[HSE06 hybrid DFT] 3C-SiC (F-43m), Er on Si's site (remark: not checked against measurements): spectral width of the emission at room temperature (e⁻ capture, initial q = 0) = 0.49 eV
[HSE06 hybrid DFT] 2H-molybdenum(IV) sulfide, Ge-on-S substitution: emission FWHM at room temperature for hole capture in charge state -2 = 0.20 eV
[DD-RSH-CAM] ordered Sc0.125Al0.875N (Cm), Zr-on-Sc substitution, chemically ordered alloy (remark: a lower state may be missing; this method missed its lab check on levels): emission FWHM at room temperature for hole capture in charge state 0 = 0.61 eV
[DD-RSH-CAM] ordered Hf0.5Zr0.5O2 (Cmmm), W-on-Zr substitution: emission FWHM at room temperature for hole capture in charge state +1 = 0.79 eV
[DD-RSH-CAM] cadmium(II) telluride, Pt-on-Cd substitution: emission FWHM at room temperature for hole capture in charge state -1 = 0.20 eV
[HSE06 hybrid DFT] monoclinic hafnium dioxide, Br-on-O substitution, 4e site, 3 Hf + 1 O neighbors, mean distance 2.19 Å (remark: this method missed its lab check on levels): emission FWHM at room temperature for hole capture in charge state 0 = 0.60 eV
[DD-RSH-CAM] α-Ga2O3 (R-3c), Pd on Ga's site: emission FWHM at room temperature for hole capture in charge state 0 = 0.73 eV
[DD-RSH-CAM] ferroelectric LN (R3c), Mg-on-Li substitution (remark: this method missed its lab check on levels): emission FWHM at room temperature for hole capture in charge state 0 = 0.69 eV
[HSE06 hybrid DFT] aluminium nitride, Ni-on-Al substitution (remark: this method missed its lab check on levels): spectral width of the emission at room temperature (e⁻ capture, initial q = 0) = 0.61 eV
[HSE06 hybrid DFT] Al7BN8 (Cm), Zr-on-B substitution, chemically ordered alloy (remark: this method missed its lab check on levels): emission FWHM at room temperature for hole capture in charge state 0 = 0.62 eV
[DD-RSH-CAM] cubic aluminium phosphide, Ru-on-Al substitution: spectral width of the emission at room temperature (e⁻ capture, initial q = +1) = 0.30 eV
[DD-RSH-CAM] α-Al2O3 (R-3c), interstitial Cu (remark: a lower state may be missing; the carriers may be the host's own; this method missed its lab check on levels): spectral width of the emission at room temperature (e⁻ capture, initial q = +2) = 0.92 eV